| Crystal | Functional | Remark | Shortest distance to an Ti atom at the most stable adsorption site [angstrom] | Δz from the clean surface's topmost atom, at the most stable binding site [angstrom] | Adatom spin moment magnitude (Hirshfeld) at the preferred adsorption site [μB] |
|---|---|---|---|---|---|
| single gallium atom on the (0001) face of titanium | DFT-PBEsol | the program warned about an electronic state | 2.60 | 1.91 | 0.01 |